Computed values

Q: What does LAK give for the (11-20) surface of Pb3S2Se (P-3m1) (8.4 Å film)?
A: The computed band gap is 1.65 eV.

Q: What does PET-MAD-S 1.6+D3(BJ) (machine-learned potential) give for Sb4SSe2Te3 (Cm)?
A: The min. optical phonon freq. at Γ (imag. as negative) is 41.93 1/cm.

Task: estimate the HSE06@PBE result for a sheet of InGaO2 (R3m) (2 layers).
Answer: computed E_g (direct) 1.542 eV

Q: What does r²SCAN+D3(BJ) give for a neutral Cu interstitial in GaGeTe (R-3m) (24-atom cell)?
A: The computed width of the largest electronic gap close to E_F is 0.415 eV and the computed E_LUMO − E_HOMO is 0.000 eV.

Q: What does MACE-MPA-0+D3(BJ) (machine-learned potential) give for TiVP4O14 (P1)?
A: The compression modulus is 55 GPa.

Task: estimate the PBE+D3 result for As incorporated on the Te sublattice (site 5 of 5) in monoclinic Sb6SeTe8 (Cm, No. 8) (4.17% As doping).
Answer: computed E_LUMO − E_HOMO 0.000 eV

Q: What does PET-OMAD-S (machine-learned potential) give for Sc2InGaAl2N6 (C2)?
A: The isotropic shear modulus μ (Hill approximation) is 120.0 GPa, the polycrystalline Young's modulus (Hill) is 303.1 GPa, the highest Gamma-point phonon wavenumber of the calculated cell is 680.0 1/cm and the ΔH_mix relative to ScInAlN3 (Imm2) and ScGaAlN3 (Imm2) is 8.273 meV atom⁻¹.

Q: What does PBEsol give for orthorhombic CoNiCu (Imm2, No. 44)?
A: The average DOS within approximately ±0.2 eV of the Fermi level is 1.195 states/eV per atom, the mean Fermi speed is 2.316 10⁵ m/s, the spin polarisation of the electronic states near the Fermi level is -73.29 % and the maximum site-projected spin moment is 1.634 μ_B.

Task: estimate the HSE06@PBE result for the (001) surface of NaSb (P21/c) (16.7 Å film).
Answer: computed E_g (direct) 1.214 eV
Measurements on bulk NaSb (P21/c) find a band gap of 0.82 eV.

Q: What does PBEsol give for a tetragonal Cd3F2Br4(100) slab (I4/mmm, No. 139) (7.9 Å slab)?
A: The average nearest-neighbor distance is 2.412 Å, the z_max − z_min of the slab's atomic positions is 8.217 Å and the shortest interatomic distance is 2.084 Å.

Q: What does PBE0@PBE give for Mg8S6SeTe (Cm)?
A: The computed band gap is 3.39 eV.

Task: estimate the r2SCAN result for the (11-20) surface of InAlP2 (R3m) (4.0 Å film).
Answer: E_vac − E_CBM 3.58 eV

Q: What does PBE give for rhombohedral ordered Ga0.6Al0.4P (R3m, No. 160)?
A: The volume per atom is 20.9 Å^3/atom.

Q: What does r2SCAN give for tetragonal Cu5Ag3 (I4/mmm, No. 139)?
A: The volume per atom is 13.7 Å^3/atom.

Task: estimate the PBE result for a tetragonal Sr2MoRuO6(100) slab (I4/m, No. 87) (5.6 Å slab).
Answer: average nearest-neighbor distance 1.973 Å, z_max − z_min of the slab's atomic positions 5.323 Å and shortest interatomic distance 1.767 Å

Q: What does vdW-DF-C09 give for a neutral Cu interstitial in trigonal W2Mo2Se5Te3 (P3m1, No. 156) (relative to the pure elements, supercell of 36 atoms) (remark: doubtful: it includes the strain energy of another functional's geometry)?
A: The E_f is 2.05 eV.

Q: What does PBE+D3(BJ) give for a monoclinic LiSbS2(001) slab (C2/c, No. 15) (8.2 Å slab)?
A: The computed band gap is 0.45 eV.

Task: estimate the PBE result for Nb incorporated on the Mo sublattice (next to 3 Se and 3 Te) in hexagonal MoSeTe (P-6m2, No. 187) (8.33% Nb doping) (remark: doubtful).
Answer: net μ_spin per cell 0.212 μ_B and maximum site-projected spin moment 0.055 μ_B

Q: What does SevenNet-0 (machine-learned potential) give for tetragonal Y2GeMoS8 (I-4m2, No. 119)?
A: The formation energy from the elements is -0.95 eV per atom.

Q: What does MACE-MPA-0 (machine-learned potential) give for hexagonal LiCo2 (P63/mmc, No. 194)?
A: The C44 is 39.31 GPa and the isotropic Poisson ratio (VRH) is 0.291.

Task: estimate the r2SCAN result for N substituting for C (next to 3 Mo and 3 Nb) in TiNb3Mo2C3 (P3m1) (16.7% N).
Answer: unit-cell edge length a 3.091 Å, lattice parameter c 14.46 Å, average bond length at the dopant site (6 nearest neighbors) 2.135 Å and volumetric strain based on volume per atom -0.333 %

Task: estimate the r²SCAN+rVV10 result for Pb incorporated on the Ga sublattice (site 1 of 5) in trigonal Ga5InN6 (P3m1, No. 156) (substituted fraction x = 1/15) (remark: doubtful: the moment doesn't fit the electron count, so bands are partly filled on this k-mesh).
Answer: net μ_spin per cell 0.875 μ_B and maximum site-projected spin moment 0.160 μ_B

Q: What does PBE give for the (001) surface of rutile CrO2 (P42/mnm) (7.2 Å film)?
A: The E_vac − E_F is 6.02 eV.

Task: estimate the HSE06 result for a neutral O vacancy (site 5 of 6) in triclinic SnSiGeO6 (P1, No. 1) (calculated in a cell of 27 atoms).
Answer: computed width of the largest electronic gap close to E_F 4.377 eV and computed E_LUMO − E_HOMO 4.377 eV